crystal  symmetry  system  theory  remark  result
TaW3S7Se  Pm  P substituting for S (site 5 of 7), 1 in 28  r2SCAN+D3(BJ)  -  lattice parameter along the a axis 5.593 angstrom; unit-cell parameter b 3.225 angstrom; length of lattice vector c 12.36 angstrom; average distance from the dopant site to its 3 nearest neighbors 2.433 angstrom; relative change in mean atomic volume -0.083 %
triclinic Ca₄Cu  No. 2  lithium incorporated on the copper sublattice, 1 in every 6 substituted  r2SCAN  -  lattice parameter along the a axis 6.467 angstrom; unit-cell parameter b 7.407 angstrom; length of lattice vector c 8.664 angstrom; average nearest-neighbor distance at the doped site 2.597 angstrom; relative change in mean atomic volume 1.733 %
cubic PtZn₇  No. 225  gallium incorporated on the platinum sublattice, 1 in every 4 substituted  r2SCAN  -  lattice parameter along the a axis 7.687 angstrom; average distance from the dopant site to its 12 nearest neighbors 2.736 angstrom; relative change in mean atomic volume 1.501 %
SrSn4Se5  C2/m  Sb substituting for Se (site 2 of 3), 1 in 15  r2SCAN  doubtful: the cells may differ in a second way, such as a distortion that only some of them made, so their differences needn't come from the stated change  lattice parameter along the a axis 7.482 angstrom; unit-cell parameter b 21.85 angstrom; length of lattice vector c 4.354 angstrom; relative change in mean atomic volume 2.288 %